Calculated properties

[LC-ωPBE-D3(BJ)/SMD//B3LYP-D4] the aqueous cleavage of the Si-O bond of Si(OSiH3)F2-OSiH3 (a cluster model of SiO2) by HF2⁻ with NH4⁺, 3 further explicit waters, etchant at 1 mol/L, its parts already together, an alternative to the lowest path found, associative path (remark: this method missed its lab check): Gibbs energy barrier at 25 °C (largest rise from the reactants or any minimum reached first) = 38.4 kJ/mol